* hexagonal WHfN2 (space group P-6, hexagonal), +1.6% biaxial strain in (10-10), no Poisson relaxation: LAK electronic DOS in a window of about ±0.4 eV centered on the Fermi energy 0.164 states/eV per atom
* Nb2MoWSe8 (space group Pm), +2% biaxial strain in the (001) plane, other dimensions held: GFN1-xTB (tight binding) (remark: doubtful: it relaxed to a cell whose proportions differ from the given one's by over 8%) electronic DOS in a window of about ±0.4 eV centered on the Fermi energy 0.575 states/eV per atom, energy relative to the unstrained structure 7.072 meV/atom, mean in-plane stress σ∥ (positive = tensile) 2.898 GPa
* Cr2O (space group Pbcn), on the lattice of Cr2N: GGA-PBEsol electronic DOS in a window of about ±0.4 eV centered on the Fermi energy 1.105 states/eV per atom, GH 84.47 GPa, modulus of elasticity (Hill average) 232.0 GPa, Poisson's ratio from the Hill-averaged bulk and shear moduli 0.373, polycrystalline P-wave velocity 7.651 km s⁻¹, transverse elastic wave velocity in the polycrystal 3.439 km s⁻¹
* trigonal WNb2Si3C6 (space group P3m1, trigonal): DFT-LDA electronic DOS in a window of about ±0.4 eV centered on the Fermi energy 0.393 states/eV per atom